## VAl$_{12}$(001) (Im$\bar{3}$, #204), 7.5 Å film
DFT-HSE06 results
total magnetic moment per atom: 0.1 Bohr magnetons per atom

## SrPtPd$_2$As (C2/m, #12), Mg$_{Sr}$, 1 in 6
DFT-PBEsol results
energy of substitution: 1.5 eV

## WMo$_2$S$_5$Te (Cm, #8), two-dimensional crystal, 2 layers
DFT-PBEsol results
remark: doubtful
ionisation energy: 4.5 eV

## Pb2SSe, sheet
HSE06@PBE results
theoretical band gap: 2.0 eV

## ordered CdSiSb$_{0.5}$As$_{1.5}$ (C2, #5)
HSE12 results
electron effective mass: 0.10 mₑ

## PbSnS$_2$ (R$\bar{3}$m, #166), In$_{Sn}$, 1 in 7
rVV10 results
remark: doubtful: it includes the strain energy of another functional's geometry
energy of substitution: 0.4 eV

## Zn$_2$TiO$_4$ (zinc orthotitanate) (P4$_3$22, #95), Fe$_{Zn}$ (4-fold site), 1 in 8
TASK results
total magnetic moment per cell: 4 Bohr magnetons
largest atomic spin magnetic moment: 3.731 Bohr magnetons

## MgNiO3 (R-3)
PET-OMAD-S (machine-learned potential) results
V/N: 9 Å³/atom